First-principles data

formula & symmetry & system & functional & remark & vacancy-induced change in total magnetic moment [Bohr magnetons] \\
\hline
AlZr3N & Cmcm & neutral Vac_N center & r2SCAN & - & 0.00 \\
L21 Zn2AuCu & - & neutral Vac_Zn center & r2SCAN & - & 0.00 \\
defect chalcopyrite In2HgSe4 & - & neutral Vac_Se center & r2SCAN+rVV10 & - & 0.00 \\
Sc2SrO4 & Cmcm & neutral Vac_O center & r2SCAN & - & 0.99 \\
2H-CuScO2 & P63/mmc & neutral O vacancy & r2SCAN & - & 0.00 \\
CdCu2GeTe4 & I-42m & neutral Vac_Te center & r2SCAN+rVV10 & - & 0.00 \\
InZn2AgS4 & I-4 & neutral Vac_Zn center & r2SCAN & - & 0.00 \\
Th4PrN5 & I4/m & neutral Vac_N center & r2SCAN & 4f moments left out & 0.00 \\
HfCa2O4 & Pbca & neutral Vac_Ca center & r2SCAN & - & 2 \\
Zn3IrCa & Cmcm & neutral Vac_Ca center & r2SCAN & - & 0.00 \\
ThSiO4 & I41/amd & neutral Vac_Si center & r2SCAN & - & 2 \\
Sc3SiS2 & Cmcm & neutral Vac_S center & r2SCAN & - & 0.00 \\
Ruddlesden-Popper Sr2TiO4 & I4/mmm & neutral Ti vacancy & r2SCAN & - & 0.00 \\
Au2PdLiO4 & C2/m & neutral Vac_O center & r2SCAN & - & 0.00 \\
TaNbN & P4/nmm & neutral N vacancy & r2SCAN & - & 0.00 \\
Tl3PdSr2 & Cm & neutral Vac_Pd center & r2SCAN & - & 0.00 \\
Ti5Mn3Li4O16 & P21 & neutral Vac_O center & r2SCAN+U & - & 0.00 \\
Pt2Se3 & C2/m & neutral Se vacancy & r2SCAN & - & 0.00 \\
Zr6CN5 & C2/m & neutral Vac_N center & r2SCAN & - & 0.00 \\
Pt3Zr7 & P63mc & neutral Vac_Pt center & r2SCAN & - & 0.00 \\
MoY2O5 & Pnma & neutral Vac_Mo center & r2SCAN+U & - & -6 \\
ZnLa2BaS5 & I4/mcm & neutral Vac_S center & r2SCAN & unsure & 0.00 \\
AlCuGeSe4 & I-4 & neutral Vac_Se center & B3LYP & - & 0.00 \\
TlAsSe2 & P21/c & neutral Vac_Se center & r2SCAN & - & 0.00 \\
TiMnO3-II & - & neutral Vac_O center & r2SCAN+U & - & 0.00 \\
LiSb2(PO4)3 & P21/c & neutral Sb vacancy & r2SCAN+rVV10 & - & 1 \\
CuCd2AlSeS3 & Cm & neutral Cu vacancy & r2SCAN & - & 1 \\
Cs2GeCl6 & Fm-3m & neutral Vac_Ge center & r2SCAN & - & 0.00 \\
Ag2HgSiSe4 & I-42m & neutral Ag vacancy & r2SCAN & - & 0.00 \\
GaNi4Fe3 & I4/mmm & neutral Vac_Ni center & r2SCAN & - & -0.62 \\
PKU-5 (Al4B6O15) & - & neutral O vacancy & r2SCAN & - & 0.00 \\
BiAgI4 & Imma & neutral Vac_Bi center & r2SCAN & unsure & 0.00 \\